DFT results

1. monoclinic hafnium(IV) oxide (space group P21/c, no. 14), Hg_Hf defect, in its lowest form at each charge: DFT-r2SCAN (remark: not checked against measurements) acceptor ionization energy (-1/0) 0.19 eV, dε(0/-1)/dP, referenced to the VBM -8 meV/GPa, ∂(E_CBM − ε(0/-1))/∂P 13 meV/GPa
2. 2H-WSe2 (monolayer, free-standing), defect: NH2_Se: r2SCAN+rVV10+SOC (remark: such values missed their lab check) trap level Et − Ev (0/+1) 0.79 eV, donor ionization energy (0/+1) 0.63 eV, (+1/0) transition level referenced to vacuum -4.30 eV, acceptor ionization energy (-1/0) 1.63 eV, trap depth Ec − Et (-1/0) -0.22 eV, (0/-1) transition level referenced to vacuum -3.46 eV